Computed values

orthorhombic Ni14RhZn (Amm2); DFT-r2SCAN; worst-axis ρ0λ 9.91 ×10⁻¹⁶ Ω m²; transport spin polarisation 54 %